Task: estimate the r2SCAN result for Sr3Ir4Ga4 (I-43m).
Answer: plasma energy 2.3 eV, root mean square Fermi speed 0.32 ×10⁶ m/s, coupling weighted logarithmic mean phonon energy 11 meV, coupling weighted root mean square phonon energy 14 meV, lambda times mean square phonon energy 69 meV² and phonon energy below which half of lambda lies 12 meV

Task: estimate the r2SCAN result for orthorhombic Sc5As4S (Immm, orthorhombic).
Answer: plasma energy 3.5 eV, root mean square Fermi speed 0.68 ×10⁶ m/s, states of both spins at Fermi level 0.20 per eV per atom, electron phonon coupling lambda 0.16, transport electron phonon coupling 0.20 and phonon energy below which half of the transport coupling lies 28 meV

Q: What does r2SCAN give for C15 HfW2?
A: The plasma energy is 4.6 eV, the root mean square Fermi speed is 0.64 ×10⁶ m/s, the coupling weighted logarithmic mean phonon energy is 17 meV, the coupling weighted root mean square phonon energy is 19 meV, the lambda times mean square phonon energy is 68 meV² and the phonon energy below which half of lambda lies is 18 meV.

Task: estimate the PBEsol with spin–orbit coupling result for tetragonal Ba-Zn-In-Sn compound BaZnIn2Sn (I4mm, tetragonal).
Answer: plasma energy 3.3 eV, root mean square Fermi speed 0.73 ×10⁶ m/s, states of both spins at Fermi level 0.22 per eV per atom, electron phonon coupling lambda 0.28, transport electron phonon coupling 0.28 and phonon energy below which half of the transport coupling lies 8.6 meV

Task: estimate the PBEsol with spin–orbit coupling result for orthorhombic Ca-Pt-In compound CaPtIn2 (Cmcm, orthorhombic).
Answer: plasma energy 4.5 eV, root mean square Fermi speed 0.64 ×10⁶ m/s, states of both spins at Fermi level 0.42 per eV per atom, electron phonon coupling lambda 0.29, transport electron phonon coupling 0.29 and phonon energy below which half of the transport coupling lies 12 meV

Task: estimate the r2SCAN result for tetragonal Pd-Cu-Ag compound Pd3Cu2Ag (P4/mmm, tetragonal).
Answer: plasma energy 6.1 eV, root mean square Fermi speed 0.67 ×10⁶ m/s, coupling weighted logarithmic mean phonon energy 9.6 meV, coupling weighted root mean square phonon energy 14 meV, lambda times mean square phonon energy 32 meV² and phonon energy below which half of lambda lies 12 meV

Q: What does r2SCAN give for Sc8C3N (R-3m)?
A: The plasma energy (a) is 2.7 eV and the plasma energy (c) is 1.1 eV.

Task: estimate the r2SCAN result for tetragonal SrIr2Ge2 (strontium iridium germanide) (I4/mmm, tetragonal).
Answer: plasma energy (a) 3.4 eV and plasma energy (c) 5.0 eV